crystal, space group, system, method, remark, result, measured
TiMn2N, I4/mmm, -, r2SCAN meta-GGA, -, volume per atom 11.9 Å³ per atom, -
Co2(CN2)N, P-4m2, -, r2SCAN meta-GGA, -, formation enthalpy 0.15 eV per atom, -
Zr3CoZn, P4/mmm, -, r2SCAN meta-GGA, -, volume per atom 18.8 Å³ per atom, -
CuMg3SbF5, P4/nbm, -, r²SCAN+rVV10, -, volume per atom 13.6 Å³ per atom, -
Ga2O3, Pnma, NM calculation, r²SCAN+rVV10, -, D_calc 5.76 g cm⁻³; cohesive energy per atom 4.98 eV per atom, Ga2O3 (C2/m): cohesive energy 4.94 eV per atom (heats of formation); Ga2O3 (hexagonal): density 6440 kg/m³
Ca2MgBe6Al3P9, P6_3, -, r2SCAN meta-GGA, -, D_calc 2.40 g cm⁻³; decomposition energy (negative if stable) 107 meV/atom; cohesive energy per atom 3.98 eV per atom, -
ZrSiTe4, Cmc21, -, r²SCAN+rVV10, -, compression modulus 30 GPa, -
RbNaCoMnSe3, Cm, -, r2SCAN meta-GGA, -, D_calc 4.04 g cm⁻³; decomposition energy (negative if stable) 37 meV/atom; cohesive energy per atom 3.44 eV per atom, -
WRu40Si39, I4/m, -, r2SCAN meta-GGA, -, calculated electronic band gap 0.00 eV, -
Mg3V4(PO4)6, P-1, -, r²SCAN+U, -, volume per atom 11.0 Å³ per atom, -
Sr2Y2CP2, P6_3/mmc, -, r2SCAN meta-GGA, -, calculated electronic band gap 0.54 eV, -
GeRu2O6, P2_1/c, -, r2SCAN meta-GGA, -, calculated electronic band gap 0.37 eV, -
HfN, P6_3/mmc, (10-11) face, r2SCAN meta-GGA, -, surface energy 2.33 J/m^2, -
CuCo3O4, P4_2/mmc, -, r²SCAN+U, -, volume per atom 11.6 Å³ per atom, -
Fe5AgSe2, Amm2, -, r²SCAN+rVV10, the magnetic order is undecided, net magnetic moment μ 0.00 μB/atom, -
CaMgTe2, R-3m, -, r²SCAN+rVV10, -, formation enthalpy -1.44 eV per atom, -